* Ni4RhTa in F-43m: MVS density of states within about 0.4 eV of the Fermi level 1.112 states/eV per atom
* La6Ir2PtNi in R3: r²SCAN density of states within about 0.4 eV of the Fermi level 0.733 states/eV per atom
* Sc4SiTe3 in P2/c, S substituting for Te (site 1 of 3), 1 in 12: GGA-PBEsol density of states within about 0.4 eV of the Fermi level 0.442 states/eV per atom
* Al2Cu4TiSc in Fddd, lutetium-on-scandium substitution, 1/4 substitution: r²SCAN+D3(BJ)+SOC density of states within about 0.4 eV of the Fermi level 0.309 states/eV per atom
* Au7In6Sn2 in R3, Zn substituting for In (11-fold site), 1 in 12: GGA-PBEsol density of states within about 0.4 eV of the Fermi level 0.373 states/eV per atom
* Cu6InO8Cl in Fm-3m: r²SCAN+D3(BJ)-ATM density of states within about 0.4 eV of the Fermi level 0.460 states/eV per atom
* Ca3Cu2Ga9 in Immm, Si substituting for Ga (6-fold site), 2.78% Si: HSE density of states within about 0.4 eV of the Fermi level 0.217 states/eV per atom
* InNb15 in Pm-3m, neutral vacancy on the niobium sublattice (site 4 of 4), 32-atom simulation cell: optB88-vdW density of states within about 0.4 eV of the Fermi level 1.123 states/eV per atom
* Cs2HgF6 in Fm-3m, neutral Cs interstitial, 36-atom cell: r²SCAN density of states within about 0.4 eV of the Fermi level 0.554 states/eV per atom
* Pt3Sn2 in Pnma: r²SCAN density of states within about 0.4 eV of the Fermi level 0.348 states/eV per atom
* Ni3Pt2Co3 in P-4m2, neutral platinum-on-nickel antisite (next to 4 Co, 4 Ni and 4 Pt), 32-atom simulation cell: r²SCAN+rVV10 density of states within about 0.4 eV of the Fermi level 0.790 states/eV per atom, spin polarisation near the Fermi level -65.16 %, net spin moment of the cell 36.57 μB, largest spin moment on one atom 2.147 μB
* AlCu6Mg in Amm2: N12 density of states within about 0.4 eV of the Fermi level 0.290 states/eV per atom